DFT results

Al3InP4 in P-43m, Sr_In defect, chemically ordered alloy by hybrid DFT (HSE06) → nearest-neighbor Sr-P distance (charge state +3) 2.92 angstrom, Sr off-site displacement, q = +3 0.85 angstrom, nearest-neighbor Sr-P distance (charge state +2) 2.88 angstrom, Sr off-site displacement, q = +2 0.76 angstrom, nearest-neighbor Sr-P distance (charge state 0) 2.80 angstrom, Sr off-site displacement, q = 0 0.36 angstrom